Calculated properties

| Formula | Symmetry | Functional | Enthalpy of formation [eV per atom] |
|---|---|---|---|
| Zn2TaN3 | Imm2 | r2SCAN | -0.69 |
| Rh2MnPb | Fm-3m | r2SCAN | -0.28 |
| CuMgTiO4 | Imma | r2SCAN+U | -2.48 |
| AgCuMgAlSe4 | I-4 | r2SCAN+rVV10 | -0.71 |
| LiCaCuSiS4 | P21/c | r2SCAN | -1.27 |
| CsPt9CuSiAs2 | Amm2 | r2SCAN | -0.42 |
| Rh5Ir3O12 | R3 | r2SCAN | -0.75 |
| NbCu7 | Fm-3m | r2SCAN | 0.23 |
| Li5Sc4MoIr4AuSn5 | I-4 | r2SCANh | -0.77 |
| K3BSe3 | P63/m | HSE06 | -0.97 |
| CoMn5O4 | P4mm | r2SCAN | -1.44 |
| Sr7LaBi6Br2 | P4/mmm | r2SCAN+rVV10 | -1.29 |